First-principles data

With HSE06, we obtain for the (101) surface of MoCuAl4 (space group P4/mmm) (10.1 Å film) a mean density of states in a window of roughly ±0.2 eV centred on EF of 0.472 states/eV per atom.